formula  space group  case  functional  remark  result  measured
Na2OsCl6  R-3  -  DFT (LDA)  -  magnetic moment 0.22 μB/atom  -
Bi6WO12  R-3  -  PET-OMat-S (machine-learned potential)  -  average volume per atom 15.8 Å^3/atom  -
C9Si2Sn  P-4m2  +2.4% uniaxial deformation along [110]  DFT-r2SCAN  -  lattice parameter a 2.877 Å; length of lattice vector c 12.74 Å; density 4.458 g/cc; mean nearest-neighbour (NN) spacing 1.741 Å; smallest first-neighbour distance of carbon 1.649 Å; longest center-to-vertex distance in the C coordination polyhedron 1.841 Å  -
SO2Cl2 (sulfuryl dichloride)  Fdd2  P = 2 GPa  r²SCAN+rVV10  -  effective mass of electrons 1.58 m_e  -
HfPtTe4  C2/m  -  r²SCAN+D3(BJ)  -  lattice parameter a 14.61 Å; cell parameter along the b axis 3.968 Å; length of lattice vector c 6.724 Å; density 8.333 g/cc; mean nearest-neighbour (NN) spacing 2.755 Å; angle between the a and c axes of the conventional cell 115.3 °  -
BaO6SnTiZr  P4mm  -  DFT-HSE06  -  calculated VBM–CBM gap 2.34 eV  -
TiNbMo14  Cmmm  +3% uniaxial strain along [001], other dimensions held  DFT-PBEsol  doubtful  strain energy 16.39 meV/atom  -
NaNbSe2  P-6m2  -  HISS+SOC  -  effective mass of electrons 0.47 m_e  -
cinnabar (mercury(II) sulfide)  -  P = 1 GPa  DD-r²SCANH  -  calculated VBM–CBM gap 2.39 eV  HgS (α (cinnabar, hexagonal), P3121) at ambient pressure: band gap = 2.0 eV
AgCaFTe  P4/nmm  -  DFT-r2SCAN  -  calculated VBM–CBM gap 1.83 eV  -
NbO7Y3  Pnma  -  DFT-PBEsol  without LO-TO splitting  highest-frequency Γ mode without LO–TO splitting 886 1/cm  -
Ag12In3Au  Fmm2  -  PET-MAD-S 1.6 (machine-learned potential)  -  E_f -0.04 eV atom⁻¹  -
Bi2PSc3  P-3m1  -  DFT-r2SCAN  -  density 6.713 g/cc; mean nearest-neighbour (NN) spacing 2.841 Å; lattice parameter a 4.031 Å; length of lattice vector c 10.26 Å; average nearest-neighbor distance at the 6-coordinate Sc site 2.894 Å  -
Ge3Mo4Ti  I4/mmm  -  BEEF-vdW  -  N(E) within ~0.2 eV of EF 0.905 states/eV per atom  -
IrLaZn  P-62m  -  HLE17  -  calculated VBM–CBM gap 0.00 eV  -
ordered In0.5Al0.5P0.25Sb0.75  P-4m2  -  DFT-r2SCAN  -  hole effective mass (harmonic mean over directions) 0.152 m_e; arithmetic mean of the Voigt and Reuss shear moduli 29.91 GPa; isotropic Young's modulus in the Voigt–Reuss–Hill (VRH) scheme 75.65 GPa; elastic stiffness constant C11 99.50 GPa; elastic stiffness constant C12 21.14 GPa  -